Compound & System & Method & Final PKA displacement [Å] \\
\hline
InGaZnO4 & recoiling O atom, layered, Ga/Zn-ordered structure, axes b < a < c, bonded to 3 In and 1 Zn, 182-atom cell at 0 K, kicked along [-0.74 1 -0.52], 51° from pointing at a bonded neighbour, on a line that passes 0.7 Å from the Ga atom 3.8 Å ahead, one trajectory after a recoil of 17.2 eV & r2SCAN molecular dynamics & 2.5 \\